Formula & Space group & Case & Method & Remark & Result \\
\hline
CdZn2C3N6 & F222, orthorhombic & - & DFT-r2SCAN & - & density 3.55 g cm⁻³; E_hull (compound itself excluded from the hull) 24 meV per atom; E_coh per atom 4.70 eV per atom \\
MgCd7Te16 & P-1 & - & strained cells' levels (r2SCAN, without spin-orbit coupling) & - & CBM deformation potential E_def 1.4 eV \\
βII-VLi3O4 & - & - & r2SCAN+rVV10 & - & shear modulus 36 GPa; Young's modulus (Y) 93 GPa \\
YOI & P4/nmm, tetragonal & - & r2SCAN+rVV10 & - & enthalpy of formation -3.05 eV per atom \\
Bi3PbTl4 & I4/mcm, tetragonal & - & DFT-r2SCAN & - & cell volume per atom 32.1 Å^3/atom \\
Tl3TeO6 & R3 & (01-12) surface & DFT-r2SCAN & - & surface energy per unit area 0.25 J m⁻² \\
Al2C3N6 & R-3c, rhombohedral & - & DFT-r2SCAN & - & maximum directional lattice thermal conductivity at 300 K from the Boltzmann transport equation with r2SCAN 18.84 W/(m K) \\
WSr3O6 & P21/c, monoclinic & temperature: 300 & Boltzmann equation in r2SCAN & - & average lattice thermal conductivity at 300 K from the Boltzmann transport equation with r2SCAN 1.46 W/(m K); lattice contribution to the thermal conductivity along the least conducting axis at 300 K, calculated by solving the BTE with the r²SCAN functional 1.35 W/(m K); κ_L,max/κ_L,min at 300 K (r2SCAN, BTE) 1.16; r2SCAN average phonon linewidth-to-frequency ratio at 300 K 4.3 %; wave-like tunneling fraction of the lattice thermal conductivity at 300 K calculated with r2SCAN 37 % \\
La2Np3O8Se & P-3m1 & - & r2SCAN+U & - & density 8.91 g cm⁻³; E_hull (compound itself excluded from the hull) 26 meV per atom \\
GaCuGe2P4 & Pc, monoclinic & - & r2SCAN+rVV10 & - & cell volume per atom 19.2 Å^3/atom \\
Ni8Co & I4/mmm, tetragonal & (301) surface & DFT-r2SCAN & - & work function φ 4.94 eV \\
MnPo & F-43m, cubic & temperature: 300 & Boltzmann equation in r2SCAN+rVV10 & without scattering by spins & average κ_lat (r2SCAN+vdW, 300 K) 4.29 W/(m K); lattice contribution to the thermal conductivity along the least conducting axis at 300 K, calculated by solving the BTE with the r²SCAN functional 4.29 W/(m K); κ_L,max/κ_L,min at 300 K (r2SCAN, BTE) 1.00 \\